Computed values

Calculations on an adlayer of RuCp on Al-terminated RuAl(100) (slab area 1.07 × 10⁻¹⁴ cm² per cell) with optB88-vdW//rev-vdW-DF2 (remark: not checked against measurements; at best metastable in rev-vdW-DF2; a forced packing, past saturation) yield a ΔEf per adsorbate at 4.7 nm^-2 vs. Ru(s), CH4(g), H2(g), mean of 5.74 eV.
Calculations on the reaction O-SiH2(NEt2)* + H2O → O-SiH2(OH)* + HNEt2 (co-reactant's ligand exchange; following O-H* + SiH2(NEt2)2 → O-SiH2(NEt2)* + HNEt2; the grafted Si is bonded to one O of the surface) on amorphous InGaZnO4 with 6.9 OH per nm² (1.16 nm² cell) with rev-vdW-DF2//r2SCAN+rVV10 (remark: r2SCAN+rVV10 missed its lab check on barriers; a lower path may exist; one patch of a glass that a learned potential made) yield an Ea (relative to the adsorbed state) of 0.67 eV, a TS energy vs. separated reactants of -0.09 eV, a barrier for the back reaction of the adsorbed products of 0.91 eV and an effective energy barrier including the desorption step (largest climb from any state to any later state) of 0.68 eV.